Simulation summary

Compound, Symmetry, Case, Theory, Nearest H–Ti separation [angstrom], H offset from the nearest ideal Ti position [angstrom], H hop length [angstrom]
titanium silicide Ti5Si3, P63/mcm, "H_i diffusion, at the highest-energy transition state for diffusion along [001], H coordinated by 3 Ti", r2SCAN, 1.84, 1.86, 2.56